According to r2SCAN+rVV10, the reaction O-H* + Mo(NMe2)4 → O-Mo(NMe2)3* + HNMe2 (first ligand exchange) on hydroxylated α-cristobalite SiO2(101) with 4.9 single silanols per nm² (in-plane supercell area 1.63 nm²) has a zero-point vibrational energy (ZPVE) correction to the adsorption energy of the reactant before it reacts of -0.01 eV.

According to r2SCAN+rVV10, the reaction B(CH3)3(g) → B(CH3)2* + CH3* (dissociative adsorption; B(CH3)2 goes to the C atom and CH3 to the Si atom) at an atom of a step's edge and a top atom bonded to it (bare Si and bare C) on stepped (000-1) surface of 4H-SiC (bilayer step height), all other surface sites capped by H (in-plane supercell area 2.62 nm²) has a zero-point vibrational energy (ZPVE) correction to the adsorption energy of the reactant before it reacts of 0.02 eV and a zero-point correction to ΔE_rxn, from the separated reactants to the product of 0.04 eV.

At the r2SCAN+rVV10 level, the etch step (*Si)SiCl3 + HCl(g) → *SiH + SiCl4(g) (HCl breaking the last Si-Si back bond; once the site has reacted with 2 HCl) on Si(111) covered by 1 ML Cl (one per top Si atom) (1.15 nm² slab cell) (remark: includes the strain of a crowded layer) shows a ΔZPE_ads (before reaction) of 0.02 eV and a ΔZPE of reaction (separated reactants → separated products) of 0.05 eV.